Computed values

Calculations on neutral Se on the Sn site (site 2 of 2) in trigonal TaTi2Sn2Se10 in No. 156 (45-atom supercell, elemental reference states) with optB88-vdW (remark: doubtful: it includes the strain energy of another functional's geometry) yield an E_f of 0.95 eV.

Calculations on a neutral Se-on-S antisite (site 2 of 3) in WMoS3Se in Cm (36-atom cell, from the pure elements) with DFT (LDA) (remark: doubtful: it includes the strain energy of another functional's geometry) yield an E_f of 0.81 eV.

With r2SCAN+rVV10, we obtain for a neutral vacancy on the Si sublattice in langasite Ba3Fe3Si2TaO14 (46-atom supercell, elemental reference states) (remark: not the ground state) an E_f of 11.81 eV.

Calculations on a neutral vacancy on the In sublattice in cubic ScIr2In in No. 225 (32-atom supercell, elemental reference states) with r2SCAN+SOC yield an E_f of 3.51 eV.

Calculations on a neutral W vacancy in NbWCr2 in P4/mmm (32-atom cell, from the pure elements) with r2SCAN+rVV10 (remark: doubtful: it includes the strain energy of another functional's geometry) yield an E_f of 5.27 eV.

Calculations on a neutral vacancy on the Ga sublattice (next to 1 As and 3 P) in orthorhombic ordered GaP0.75As0.25 in No. 17 (32-atom supercell, elemental reference states) with DFT (LDA) (remark: doubtful: it includes the strain energy of another functional's geometry) yield an E_f of 3.98 eV.

Calculations on a neutral vacancy on the Te sublattice (next to 6 Ge) in rhombohedral ordered Sn0.5Ge0.5S0.25Te0.75 in No. 160 (32-atom supercell, elemental reference states) with DFT-r2SCAN yield an E_f of 2.17 eV.

With r2SCAN+rVV10, we obtain for a neutral vacancy on the F sublattice (site 3 of 3) in monoclinic CaCoF5 in No. 15 (28-atom supercell, elemental reference states) (remark: not the ground state) an E_f of 3.04 eV.